Simulation summary

Crystal & Space group & System & Method & Remark & Result \\
\hline
wurtzite AlN & P63mc & Ge on Al's site next to O on N's site, charge +1, spin 1/2, about Cs symmetry, nucleus: Ge with 3 N at 1.89 to 1.90 Å, part of the defect and with the most spin & r2SCAN on HSE06 geometries & this charge is never the stable one & quadrupole coupling eQVzz/h of ⁷³Ge -7.05 MHz; net spin on the atom (in its Voronoi cell) 0.432 electrons \\
C & Fd-3m & Ge on C's site next to a vacancy of C, charge 0, spin 1, about D3d symmetry, nucleus: Ge with 6 C at 2.02 to 2.03 Å, part of the defect, 2.02 Å from the atom with the most spin & DD-PBE0 on HSE06 geometries & - & quadrupole coupling eQVzz/h of ⁷³Ge -14.3 MHz; net spin on the atom (in its Voronoi cell) -0.009 electrons \\
quartz-type germanium oxide & - & complex of O-site N and O-site N, charge +1, spin 1/2, about C1 symmetry, nucleus: Ge with 3 O at 1.72 to 1.75 Å and 1 N at 1.96 Å, 3.04 Å from the atom with the most spin & HSE06 & - & quadrupole coupling eQVzz/h of ⁷³Ge -31.6 MHz; field-gradient asymmetry η 0.43; net spin on the atom (in its Voronoi cell) 0.009 electrons; net s spin on the atom (in its PAW sphere) -0.001 electrons; net p spin on the atom (in its PAW sphere) -0.001 electrons; net d spin on the atom (in its PAW sphere) 0.004 electrons \\
α-aluminium oxide & R-3c, rhombohedral & complex of Al-site Ca and Al-site Ge, charge -1, spin 1/2, about C3 symmetry, nucleus: Ge with 6 O at 2.02 to 2.05 Å, part of the defect and with the most spin & HSE06 & this charge is never the stable one & quadrupole coupling eQVzz/h of ⁷³Ge 5.16 MHz; field-gradient asymmetry η 0.00; net spin on the atom (in its Voronoi cell) 0.404 electrons; net s spin on the atom (in its PAW sphere) 0.423 electrons; net p spin on the atom (in its PAW sphere) 0.014 electrons; net d spin on the atom (in its PAW sphere) -0.002 electrons \\
cubic yttrium(III) oxide & - & complex of Y-site Ge and Y-site Ge, charge +1, spin 1/2, on the Y site with 6 O at a mean 2.28 Å and the Y site with 6 O at a mean 2.28 Å, about C1 symmetry, nucleus: Ge with 4 O at 1.77 to 1.81 Å, part of the defect, 3.89 Å from the atom with the most spin & PBEsol on HSE06 geometries & this charge is never the stable one & quadrupole coupling eQVzz/h of ⁷³Ge 25.6 MHz; net spin on the atom (in its Voronoi cell) 0.001 electrons \\
monoclinic zirconium oxide & P2$_{1}$/c, monoclinic & complex of Zr-site Ge and Zr-site Nb, charge 0, spin 1/2, about C1 symmetry, nucleus: Ge with 3 O at 1.84 to 1.86 Å, part of the defect and with the most spin & r2SCAN on HSE06 geometries & this charge is never the stable one & quadrupole coupling eQVzz/h of ⁷³Ge 30.8 MHz; net spin on the atom (in its Voronoi cell) 0.470 electrons \\